When RuCo₂Ni₂Si₁₀ (space group #160) (biaxially strained by +3.6% in the (0001) plane, cell otherwise fixed) is calculated with DFT-PBEsol, the mean density of states in a window of roughly ±0.4 eV centred on E_F is 0.351 states/eV per atom, the strain energy E_s is 36.83 meV per atom and the average in-plane normal stress (+ tensile, − compressive) is 11.53 GPa.